Calculated properties

formula & system & method & remark & result \\
\hline
Si2N2O & recoiling O atom, sinoite structure, c < b < a, PKA bonded to 2 Si, 200-atom supercell, 0 K, recoil along [0.31 -1 -0.4], 80° from the direction to a bonded neighbor, impact parameter 0.8 Å with the N atom 4.1 Å ahead, single trajectory, PKA energy 13.1 eV & HSE06 on r2SCAN geometries & not checked against measurements & potential energy over the perfect crystal's (at the trajectory's highest frame) 11.66 eV \\
gas-phase reaction La(Me-amd)3 → La(Me-amd)2 + Me-amd & Me-amd: N,N'-dimethylacetamidinato & r2SCAN-D4//PBE0-D3(BJ) & not checked against measurements & bond dissociation enthalpy at 298 K 419.2 kJ/mol \\
zinc-blende SiC & gallium at an interstitial site (Ga_i), in the energetically most favorable arrangement on its migration route & DFT (r2SCAN) & a rival form or path lies close; not checked against measurements & relaxation volume (charge +3, Fermi level at the valence band top) 12.8 Å³; relaxation volume (charge +3, Fermi level at the conduction band bottom) 11.5 Å³ \\
the aqueous cleavage of the Sn-O bond of Sn(OH)3-OIn(OH)2(H2O) (a cluster model of an oxide of In, Ga, Zn or Sn, such as IGZO or ITO) by acid hydrolysis with H3O⁺ & 3 further explicit waters, etchant at 1 mol/L & LC-ωPBE-D3(BJ)/SMD//B3LYP-D4 & this method missed its lab check; includes the metal's uptake of water; the metal may hold too few waters; forms with a further bridge, which can be much lower, were left out & Gibbs energy of the reactant complex relative to the separated reactants (25 °C) -104.9 kJ/mol; Gibbs energy of the product complex relative to the separated reactants (25 °C) -72.3 kJ/mol \\